| crystal | space group | functional | remark | result |
|---|---|---|---|---|
| W4ScB | Pmmn, orthorhombic | r²SCAN | the magnetic order is undecided | largest atomic moment 0.60 μB; magnetisation 0.06 T; size of the spin polarisation at Fermi level 13 %; lead of parallel spins over the best other order 1 meV per magnetic atom |
| Al2Cr3Ge | P-3m1, trigonal | r²SCAN | - | largest atomic moment 3.32 μB; magnetisation 0.00 T; size of the spin polarisation at Fermi level 0.00 %; lead of parallel spins over the best other order -94 meV per magnetic atom |
| Mg14AlCr3O6(CO3)14 | R3 | r²SCAN | the magnetic order is undecided | largest atomic moment 2.39 μB; lead of parallel spins over the best other order -165 meV per magnetic atom |
| IrSr3O5 | C2/c, monoclinic | r²SCAN | the magnetic order is undecided | largest atomic moment 0.47 μB; magnetisation 0.03 T; lead of parallel spins over the best other order 0.0 meV per magnetic atom |
| Co2WNb | Pbcm, orthorhombic | r²SCAN | the magnetic order is undecided | largest atomic moment 2.02 μB; magnetisation 0.76 T; size of the spin polarisation at Fermi level 18 %; lead of parallel spins over the best other order 0.0 meV per magnetic atom |
| Co2MnO5(OH) | Pmn21 | r²SCAN | - | largest atomic moment 2.42 μB; magnetisation 0.29 T; lead of parallel spins over the best other order -7 meV per magnetic atom |
| InZnNi3MnBaGeAs | P4/nmm, tetragonal | r²SCAN | - | largest atomic moment 3.93 μB; magnetisation 0.00 T; size of the spin polarisation at Fermi level 0.00 %; lead of parallel spins over the best other order -410 meV per magnetic atom |
| FeCu2Lu3O7 | P3m1, trigonal | r²SCAN+U | - | largest atomic moment 3.87 μB; magnetisation 0.00 T; lead of parallel spins over the best other order -172 meV per magnetic atom |